gaseous Ga(O2CH)3, name: tris(formato)gallium by ωB97X-D3(BJ) → Ga-O distance (center to ligand) 2.017 Å, smallest O-Ga-O angle 65 degrees, largest O-Ga-O angle 158 degrees
the gas-phase protolysis Ga(CH3)3 + H2O2 → Ga(CH3)2(OOH) + CH4 by ωB97X-D3(BJ) → Ga-O distance (new bond in the first product) 1.83 Å, Ga-O Mayer bond order (new bond in the first product) 0.99, Hirshfeld charge on the Ga in the first product 0.56 e, H-C distance (new bond in the second product) 1.10 Å, H-C Mayer bond order (new bond in the second product) 1.00
gaseous Ga(OH)3, name: trihydroxogallium by ωB97X-D3(BJ) → Ga-O distance (center to ligand) 1.776 Å, O-Ga-O angle 120 degrees
first transition state in the aqueous cleavage of the Ga-O bond of Ga(OH)2(H2O)-OSn(OH)3 (a cluster model of an oxide of In, Ga, Zn or Sn, such as IGZO or ITO) by H3PO4, 3 further explicit waters, etchant at 1 mol/L, a path on which the metal first binds the new group; at this point: Ga-O forms and H transfer by B3LYP-D4/C-PCM → Ga-O distance (bond to the leaving group) 1.900 Å, magnitude of the imaginary frequency 82 cm-1, Ga-O distance (forming bond) 2.669 Å, angle between the forming bond and the bond to the leaving group 71 degrees
gaseous Ga(OAc)3 by PBE0-D3(BJ) → Ga-O distance (centre to ligand) 2.004 Å, intrinsic atomic orbital charge on the central Ga 1.26 e, Bader charge on the central Ga 2.00 e
solute Ga(OH)2(H2O)-OSn(OH)3 in liquid H2O, reactant, before attack at the bond written as a dash by B3LYP-D4/C-PCM → Ga-O distance (bond to the leaving group) 1.844 Å
the intermediate in the aqueous cleavage of the Ga-O bond of Ga(OH)F(H2O)-OGa(OH)2(H2O) (a cluster model of Ga2O3) by HF with H3O⁺, 3 further explicit waters, etchant at 1 mol/L, its parts already together, a path on which the metal first binds the new group; at this point: with the bond whole and a new group other than water on the metal by B3LYP-D4/C-PCM → Ga-O distance (bond to the leaving group) 1.970 Å